First-principles data

- trigonal Bi2In2Te5 (0001) (space group P-3m1): r²SCAN+rVV10 work function 4.64 eV
- Ti5Al2CN2 (space group R-3m), (01-18) surface: r2SCAN work function 3.26 eV